Relaxed structures from a DFT study of interstitial C at the (112)[1-10] symmetric tilt grain boundary in C11b WSi2

They can include metastable forms and reference structures, such as a clean host or a free molecule. Learned potentials proposed many of the starting structures, and made any amorphous part.

A slab (1 C, 112 Si and 56 W atoms), relaxed in r2SCAN with the first 20 atoms held:
169
Lattice="9.0838 0 0 4.5419 9.0292 0 0 0 40.47" pbc="T T F"
Si 5.676 2.762 17.906
Si 10.218 2.762 17.906
Si 5.676 7.276 17.906
Si 10.218 7.276 17.906
Si 3.405 4.038 18.129
Si 7.947 4.038 18.129
Si 7.947 8.552 18.129
Si 12.489 8.552 18.129
W 1.134 0.542 19.252
W 5.676 0.542 19.252
W 5.676 5.057 19.252
W 10.218 5.057 19.252
Si 3.405 4.036 20.371
Si 7.947 4.036 20.371
Si 7.947 8.551 20.371
Si 12.489 8.551 20.371
Si 5.676 2.761 20.596
Si 10.218 2.761 20.596
Si 5.676 7.275 20.596
Si 10.218 7.275 20.596
Si 3.405 2.213 6.501
Si 7.947 2.213 6.501
Si 3.405 6.728 6.501
Si 7.947 6.728 6.501
W 5.676 2.813 7.374
W 10.218 2.813 7.374
W 5.676 7.328 7.374
W 10.218 7.328 7.374
Si 3.405 4.011 7.985
Si 7.947 4.011 7.985
Si 7.947 8.525 7.985
Si 12.489 8.525 7.985
Si 1.134 0.601 8.484
Si 5.676 0.601 8.484
Si 5.676 5.116 8.484
Si 10.218 5.116 8.484
W 3.405 1.74 9.262
W 7.947 1.74 9.262
W 3.405 6.255 9.262
W 7.947 6.255 9.262
Si 5.676 2.853 9.885
Si 10.218 2.853 9.885
Si 5.676 7.368 9.885
Si 10.218 7.368 9.885
Si 3.405 3.996 10.536
Si 7.947 3.996 10.536
Si 7.947 8.511 10.536
Si 12.489 8.511 10.536
W 1.134 0.605 11.209
W 5.676 0.605 11.209
W 5.676 5.119 11.209
W 10.218 5.119 11.209
Si 3.405 1.729 11.841
Si 7.947 1.729 11.841
Si 3.405 6.243 11.841
Si 7.947 6.243 11.841
Si 5.676 2.862 12.528
Si 10.218 2.862 12.528
Si 5.676 7.377 12.528
Si 10.218 7.377 12.528
W 3.405 3.992 13.15
W 7.947 3.992 13.15
W 7.947 8.507 13.15
W 12.489 8.507 13.15
Si 1.134 0.593 13.814
Si 5.676 0.593 13.814
Si 5.676 5.108 13.813
Si 10.218 5.108 13.813
Si 3.405 1.728 14.492
Si 7.947 1.728 14.492
Si 3.405 6.243 14.491
Si 7.947 6.243 14.491
W 5.676 2.853 15.151
W 10.218 2.853 15.151
W 5.676 7.368 15.15
W 10.218 7.368 15.15
Si 3.405 3.989 15.692
Si 7.947 3.989 15.692
Si 7.947 8.503 15.692
Si 12.489 8.503 15.692
Si 1.134 0.586 16.48
Si 5.676 0.586 16.48
Si 5.676 5.101 16.48
Si 10.218 5.101 16.48
W 3.405 1.722 17.04
W 7.947 1.722 17.04
W 3.405 6.237 17.039
W 7.947 6.237 17.039
W 3.405 1.721 21.465
W 7.947 1.721 21.465
W 3.405 6.236 21.464
W 7.947 6.236 21.465
Si 1.134 0.585 22.018
Si 5.676 0.585 22.017
Si 5.677 5.1 22.017
Si 10.218 5.1 22.018
Si 3.405 3.988 22.808
Si 7.947 3.987 22.809
Si 7.947 8.502 22.809
Si 12.489 8.502 22.809
W 5.677 2.852 23.353
W 10.218 2.852 23.353
W 5.677 7.367 23.354
W 10.218 7.366 23.355
Si 3.405 1.731 24.009
Si 7.947 1.731 24.011
Si 3.405 6.245 24.009
Si 7.947 6.245 24.01
Si 1.134 0.593 24.684
Si 5.676 0.592 24.684
Si 5.676 5.107 24.683
Si 10.218 5.107 24.684
W 3.405 3.994 25.353
W 7.948 3.994 25.358
W 7.946 8.507 25.356
W 12.49 8.508 25.356
Si 5.676 2.872 25.974
Si 10.218 2.872 25.975
Si 5.677 7.385 25.972
Si 10.218 7.386 25.975
Si 3.406 1.731 26.649
Si 7.947 1.732 26.659
Si 3.407 6.248 26.657
Si 7.946 6.248 26.66
W 1.133 0.614 27.301
W 5.677 0.613 27.295
W 5.674 5.129 27.295
W 10.221 5.13 27.3
Si 3.407 4.007 27.954
Si 7.946 4.007 27.961
Si 7.947 8.521 27.96
Si 12.49 8.52 27.957
Si 5.677 2.865 28.62
Si 10.216 2.863 28.612
Si 5.681 7.382 28.608
Si 10.219 7.38 28.624
W 3.41 1.745 29.247
W 7.941 1.746 29.268
W 3.407 6.265 29.271
W 7.949 6.256 29.262
Si 5.679 0.61 29.93
Si 5.682 5.135 29.93
Si 10.218 5.153 29.944
Si 1.131 0.626 29.958
Si 3.405 3.996 30.567
Si 7.946 3.998 30.592
Si 7.931 8.513 30.59
Si 12.511 8.512 30.584
W 5.663 2.862 31.212
W 10.232 2.896 31.191
W 5.692 7.353 31.196
W 10.203 7.407 31.22
Si 3.414 1.724 31.855
Si 7.939 1.743 31.948
Si 3.383 6.235 31.951
Si 7.967 6.227 31.961
Si 5.712 0.637 32.548
Si 5.651 5.121 32.513
Si 10.228 5.14 32.572
Si 1.125 0.96 32.835
W 3.404 3.921 33.082
W 7.953 3.964 33.086
W 12.651 8.44 33.062
W 7.786 8.516 33.108
C 5.642 8.16 33.29
Si 10.159 3.084 33.922
Si 5.716 3.226 33.899
Si 10.229 7.764 33.89
Si 3.107 1.734 34.337

A slab (112 Si and 56 W atoms), relaxed in r2SCAN with the first 20 atoms held:
168
Lattice="9.0838 0 0 4.5419 9.0292 0 0 0 40.47" pbc="T T F"
Si 5.676 2.762 17.906
Si 10.218 2.762 17.906
Si 5.676 7.276 17.906
Si 10.218 7.276 17.906
Si 3.405 4.038 18.129
Si 7.947 4.038 18.129
Si 7.947 8.552 18.129
Si 12.489 8.552 18.129
W 1.134 0.542 19.252
W 5.676 0.542 19.252
W 5.676 5.057 19.252
W 10.218 5.057 19.252
Si 3.405 4.036 20.371
Si 7.947 4.036 20.371
Si 7.947 8.551 20.371
Si 12.489 8.551 20.371
Si 5.676 2.761 20.596
Si 10.218 2.761 20.596
Si 5.676 7.275 20.596
Si 10.218 7.275 20.596
Si 3.405 2.214 6.501
Si 7.946 2.214 6.501
Si 3.405 6.728 6.501
Si 7.946 6.728 6.501
W 5.676 2.813 7.374
W 10.217 2.813 7.374
W 5.676 7.328 7.374
W 10.217 7.328 7.374
Si 3.405 4.011 7.985
Si 7.947 4.011 7.985
Si 7.947 8.525 7.985
Si 12.489 8.525 7.985
Si 1.134 0.601 8.484
Si 5.676 0.601 8.484
Si 5.676 5.116 8.484
Si 10.218 5.116 8.484
W 3.405 1.74 9.262
W 7.947 1.74 9.262
W 3.405 6.255 9.262
W 7.947 6.255 9.262
Si 5.676 2.853 9.885
Si 10.218 2.853 9.885
Si 5.676 7.368 9.885
Si 10.218 7.368 9.885
Si 3.405 3.996 10.536
Si 7.947 3.996 10.536
Si 7.947 8.511 10.536
Si 12.489 8.511 10.536
W 1.134 0.605 11.209
W 5.676 0.605 11.209
W 5.676 5.12 11.209
W 10.218 5.12 11.209
Si 3.405 1.729 11.84
Si 7.947 1.729 11.84
Si 3.405 6.243 11.841
Si 7.947 6.243 11.841
Si 5.676 2.862 12.528
Si 10.218 2.862 12.528
Si 5.676 7.377 12.528
Si 10.218 7.377 12.528
W 3.405 3.992 13.15
W 7.947 3.992 13.15
W 7.947 8.507 13.15
W 12.489 8.507 13.15
Si 1.134 0.593 13.814
Si 5.676 0.593 13.814
Si 5.676 5.108 13.814
Si 10.218 5.108 13.814
Si 3.405 1.728 14.492
Si 7.947 1.728 14.491
Si 3.405 6.243 14.491
Si 7.947 6.243 14.491
W 5.676 2.853 15.15
W 10.218 2.853 15.15
W 5.676 7.368 15.15
W 10.218 7.368 15.15
Si 3.405 3.989 15.692
Si 7.947 3.989 15.692
Si 7.947 8.504 15.692
Si 12.489 8.504 15.692
Si 1.134 0.586 16.48
Si 5.676 0.586 16.48
Si 5.676 5.101 16.48
Si 10.218 5.101 16.48
W 3.405 1.722 17.039
W 7.947 1.722 17.039
W 3.405 6.237 17.039
W 7.947 6.237 17.039
W 3.405 1.721 21.464
W 7.947 1.721 21.465
W 3.405 6.235 21.464
W 7.947 6.235 21.464
Si 1.134 0.583 22.019
Si 5.676 0.583 22.018
Si 5.676 5.098 22.018
Si 10.218 5.098 22.019
Si 3.405 3.986 22.808
Si 7.947 3.985 22.809
Si 7.947 8.499 22.808
Si 12.489 8.5 22.809
W 5.677 2.849 23.352
W 10.218 2.849 23.352
W 5.676 7.364 23.352
W 10.218 7.364 23.352
Si 3.405 1.727 24.009
Si 7.947 1.727 24.012
Si 3.405 6.242 24.011
Si 7.947 6.241 24.011
Si 1.134 0.589 24.686
Si 5.676 0.588 24.682
Si 5.676 5.104 24.684
Si 10.218 5.104 24.686
W 3.405 3.989 25.351
W 7.947 3.988 25.355
W 7.947 8.502 25.354
W 12.489 8.503 25.355
Si 5.676 2.866 25.976
Si 10.217 2.866 25.976
Si 5.676 7.379 25.979
Si 10.218 7.379 25.975
Si 3.406 1.726 26.649
Si 7.946 1.727 26.661
Si 3.406 6.243 26.664
Si 7.945 6.242 26.665
W 1.134 0.607 27.295
W 5.677 0.606 27.293
W 5.674 5.121 27.292
W 10.22 5.122 27.295
Si 3.404 4 27.954
Si 7.947 4 27.96
Si 7.944 8.51 27.956
Si 12.492 8.512 27.957
Si 5.676 2.861 28.618
Si 10.215 2.858 28.613
Si 5.676 7.375 28.64
Si 10.214 7.366 28.62
W 3.406 1.738 29.239
W 7.945 1.738 29.26
W 7.947 6.244 29.255
W 3.402 6.252 29.264
Si 5.681 0.605 29.913
Si 5.679 5.136 29.928
Si 10.213 5.137 29.949
Si 1.135 0.621 29.954
Si 3.396 4.001 30.576
Si 7.944 3.996 30.595
Si 7.949 8.496 30.572
Si 12.488 8.501 30.576
W 5.665 2.87 31.203
W 10.221 2.868 31.201
W 5.689 7.396 31.198
W 10.208 7.383 31.204
Si 3.43 1.725 31.837
Si 7.949 1.741 31.968
Si 3.401 6.265 32.006
Si 7.933 6.258 32.009
Si 5.69 0.617 32.485
Si 5.63 5.154 32.494
Si 1.093 0.577 32.596
Si 10.215 5.118 32.57
W 3.375 3.907 33.076
W 7.919 3.953 33.091
W 8.005 8.54 33.096
W 12.434 8.491 33.056
Si 10.092 3.003 33.829
Si 5.668 3.3 33.916
Si 10.213 7.715 33.884
Si 2.89 1.612 34.234
